At the RPBE at r2SCAN's lattice level, the hydrogen–hafnium complex (H<sub>i</sub>–Hf<sub>Si</sub>) in alpha-quartz SiO<sub>2</sub> (charge +1, C1 symmetry, local vibrational mode: the only one found about its light atoms, mainly a stretch of O-H) (remark: further local modes may be missing; rough, as the stretch pulls hard on its neighbours) shows a harmonic wavenumber of 3203 cm-1. According to transition-state theory on rev-vdW-DF2//r2SCAN+rVV10, the reaction MoCl5 → MoCl4* + Cl* at a full inhibitor layer of ethanol (bound by EtOH → C2H5O* + ½ H2; 6.7 per nm²) on TiN(100) (clean surface) (1.78 nm² cell, gas at 10 Pa) (remark: not checked against measurements; an unconfirmed saddle; each molecule is taken to wait as the bound ion; the adsorbed precursor is ionized, so this holds only at about one per cell; with estimated vibrations) has a Arrhenius activation energy of the reaction from the adsorbed state (400 °C) of 1.18 eV, a log10 of the rate constant of the reaction from the adsorbed state in s⁻¹ (400 °C) of 1.9 and a log10 of the forward rate per site in s⁻¹, ignoring the reverse reaction (400 °C) of -2.7. At the r2SCAN+rVV10 level, the band of the rock of CH3 bonded to N (the highest in wavenumber of 3 such; one mode per cell) at the reacting site after the step O-H* + SiMe2(NMe2)2 → O-SiMe2(NMe2)* + HNMe2 on hydroxylated (-111) surface of monoclinic HfO<sub>2</sub> with 2.3 terminal OH/nm² and 2.3 bridging OH/nm² (1.3 nm² cell) (remark: the product may have lower forms) shows a share of the named motion in the band of 67 %. According to HSE06 on r2SCAN geometries, a Zn atom (bonded to 5 O; 1.93 Å from the defect) at an O vacancy (charge +2; the missing O was bonded to 1 Ga and 2 Zn; nearest metals Zn at 1.9 Å, Ga at 2.1 Å, Zn at 2.6 Å, Zn at 2.8 Å and Zn at 3.3 Å) in InGaZnO<sub>4</sub> (amorphous) (remark: such values missed their lab check; a learned potential made the glass) has a quadrupole coupling C_Q of ⁶⁷Zn of 19.2 MHz. At the transition-state theory on HSE06-D3(BJ)//r2SCAN+rVV10 level, the reaction O-H* + MoO2Cl2 → O-MoO2Cl* + HCl at a full inhibitor layer of bis(dimethylamino)dimethylsilane (bound by SiMe2(NMe2)2 + H* → SiC4H12N* + C2H7N; 2.3 per nm²) on monoclinic ZrO<sub>2</sub>(-111), hydroxylated (4.5 bridging OH per nm²) (1.33 nm² cell, gas at 10 Pa) (remark: not checked against measurements; an unconfirmed saddle; the reference layer relaxed to a lower form; with estimated vibrations) shows a Arrhenius activation energy of the reaction from the adsorbed state (400 °C) of 1.69 eV, a log10 of the rate constant of the reaction from the adsorbed state in s⁻¹ (400 °C) of -1.7 and a log10 of the reaction probability per collision (400 °C) of -15.7. At the r2SCAN+rVV10 level, polar orthorhombic (Pca21) ZrO2 with La on 6.25% of the cation sites and compensating vacancies on 1.56% of the O sites ((111) film at -1% biaxial strain, one quasi-random Zr30La2O63 cell) shows an effective coordination number of La of 6.6, a mean bond length of La of 2.389 Å, an effective coordination number of Zr of 6.6, a mean bond length of Zr of 2.138 Å, an effective coordination number of O of 3.3 and a mean bond length of O of 2.143 Å. At the ωB97M-V/C-PCM//B3LYP-D4 level, the aqueous cleavage of the Zn-O bond of Zn(OH)(H2O)2-OSn(OH)3 (a cluster model of an oxide of In, Ga, Zn or Sn, such as IGZO or ITO) by HCl (3 further explicit waters, etchant at 1 mol/L, its parts already together, a path on which the metal first binds the new group) (remark: this method missed its lab check; the metal has fewer neighbors than in many solids, so may react far more easily than its film; the metal may hold too few waters; ωB97M-V's barriers on metals are below measured ones; forms with a further bridge, which can be much lower, were left out) shows a Gibbs energy barrier at 25 °C (largest rise from the reactants or any minimum reached first) of 23.5 kJ/mol and a log10 of the Eyring rate per bond in s⁻¹ (25 °C, 1 mol/L of preassociated etchant) of 8.7. According to ωB97M-V/SMD//B3LYP-D4, the aqueous cleavage of the Si-O bond of Si(OH)2F-OSi(OH)3 (a cluster model of SiO2) by water (helped by acetic acid) (3 further explicit waters, etchant at 1 mol/L, associative path) (remark: this method missed its lab check; the change with temperature is unreliable) has a Gibbs energy barrier at 80 °C (largest rise from the reactants or any minimum reached first) of 67.1 kJ/mol and a log10 of the Eyring rate per bond in s⁻¹ (80 °C, 1 mol/L of etchant) of 2.9.